Crystal & Case & Functional & Remark & Result \\
\hline
gas-phase reaction Hf(CH3O)3Cp + HOSiH2OSiH2OH → Hf(OSiH2OSiH2OH)(CH3O)3 + CpH & second reactant: a molecular model of a pair of neighbouring silanols; surface modeled: silica & r2SCAN-D4//ωB97X-D3(BJ) & not checked against measurements; the new group bends back onto the metal, which a surface may not allow & enthalpy of reaction at 298 K -53.7 kJ mol⁻¹ \\
homogeneous gas reaction in which SiHCl$_{3}$ and SiH(CH$_{3}$)$_{3}$ swap ligands to yield SiH$_{2}$Cl$_{2}$ and SiCl(CH$_{3}$)$_{3}$ & - & CCSD(T)//ωB97X-D3(BJ) & not checked against measurements & enthalpy of reaction at 298 K -20.4 kJ mol⁻¹ \\
the gas-phase insertion TiF4 + SiF2 → Ti(SiF3)F3 & - & PBE0-D3(BJ)//ωB97X-D3(BJ) & the same calculation in ωB97M-V missed its lab check on transition metals' reaction enthalpies & enthalpy of reaction at 298 K -85.6 kJ mol⁻¹ \\
the gas-phase oxygen transfer Ru(C6H6) + N2O → RuO(C6H6) + N2 & - & ωB97M-V//ωB97X-D3(BJ) (ωB97X-V for some structures) & this method missed its lab check on transition metals' reaction enthalpies & enthalpy of reaction at 298 K -327.7 kJ mol⁻¹; reaction Gibbs energy Δ$_{r}$G at 100 °C and 1 bar -328.8 kJ mol⁻¹; reaction Gibbs energy Δ$_{r}$G at 200 °C and 1 bar -328.7 kJ mol⁻¹; reaction Gibbs energy Δ$_{r}$G at 300 °C and 1 bar -328.6 kJ mol⁻¹; reaction Gibbs energy Δ$_{r}$G at 400 °C and 1 bar -328.5 kJ mol⁻¹ \\